DFT results

Compound  Space group  System  Functional  Remark  Result
Sr2MnFeO6  Fm-3m  -  DFT-PBE  -  volume 11.6 Å³/atom
TaNb5Bi6  Cm  -  DFT (r2SCAN)  -  calculated band gap 0.00 eV
Ru4GeSi3  R3  -  DFT-PBE  -  density 8.534 g/cm³; mean distance to the nearest neighbour 2.417 Å; lattice constant a 6.731 Å; lattice constant c 8.348 Å; mean distance from the Ru site to its 13 nearest neighbours 2.735 Å
BaSrZr2O6  P4/mmm  +3.6% biaxial strain in the (001) plane, other dimensions held  rigid-ion Morse (force field)  -  energy relative to the unstrained cell 47.22 meV/atom; mean in-plane stress, positive in tension 12.90 GPa
BaSnS2  P21/c  +3% biaxial strain in the (010) plane  DFT (LDA)  doubtful  energy relative to the unstrained cell 12.73 meV/atom
MnCoNi6  C2/m  -  MEAM (force field)  -  volume 11.1 Å³/atom
NiIr  R-3m  -  SevenNet-l3i5 (machine-learned potential)  -  energy of formation 0.02 eV/atom
IrRh  Pmmm  -1.5% uniaxial strain along [001]  optB88-vdW  -  density of states within about 0.2 eV of the Fermi level 1.132 states/eV per atom